Computed values

r2SCAN meta-GGA run on AuCuSn8 (C222), (010) surface, 5.8 Å film (remark: doubtful: it includes the strain energy of another functional's geometry) finished: surface energy = 0.34 J/m²
BLYP run on (110)-oriented MoGeSi surface (I4mm), 9.2 Å film (remark: doubtful: it includes the strain energy of another functional's geometry) finished: surface energy = 1.21 J/m²
DFT (PBEsol) run on (001)-oriented baddeleyite-type TiO2 surface, 9.9 Å film (remark: doubtful: the reference from which the result counts may be unsound) finished: surface energy = 0.94 J/m²; vs measured: TiO2 (rutile, P42/mnm): mean surface energy = 2.2 J/m² (anhydrous surface)
DFT (PBEsol) run on HfTiO4 (C2/m), (100) surface, 10.0 Å film finished: surface energy = 1.27 J/m²
WC run on (0001)-oriented InC surface (P6_3/mmc), 5.0 Å film finished: surface energy = 0.54 J/m²
SevenNet-l3i5 (machine-learned potential) run on (0001)-oriented Sc2O3 surface (R-3c), 7.1 Å film finished: surface energy = 1.19 J/m²
DFT (PBE) run on Cu2TlSe2 (I4/mmm), (100) surface, 3.8 Å film (remark: doubtful: it includes the strain energy of another functional's geometry) finished: surface energy = 0.27 J/m²
DFT (PBE) run on (111)-oriented bcc K surface, 13.6 Å film finished: surface energy = 0.14 J/m²; vs measured: K (Im-3m): mean surface energy = 0.12 J/m²
DFT (PBEsol) run on MgZn2O3 (Imm2), (010) surface, 14.5 Å film finished: surface energy = 1.07 J/m²
WC run on (001)-oriented MoSi2-type Hf2Cu surface (I4/mmm), 16.8 Å film (remark: doubtful: it includes the strain energy of another functional's geometry) finished: surface energy = 2.75 J/m²
DFT-LDA run on (11-20)-oriented AlB2-type VB2 surface (P6/mmm), 9.0 Å film (remark: doubtful: it includes the strain energy of another functional's geometry) finished: surface energy = 3.77 J/m²
MACE-MPA-0 (machine-learned potential) run on (11-20)-oriented ordered In0.5Al0.5As0.5Sb0.5 surface (P3m1), 6.5 Å film finished: surface energy = 0.42 J/m²